Calculated properties

PBEsol gives substitutional Hg on the Al site in triclinic AlPS3Se (P1, triclinic) (sublattice concentration 1/6) a substitution energy of 2.92 eV.

r2SCAN predicts that substitutional Sb on the Ge site (site 3 of 5) in trigonal SnGe11 (P31m, trigonal) (sublattice concentration 1/66) (remark: doubtful) has a substitution energy of 0.54 eV.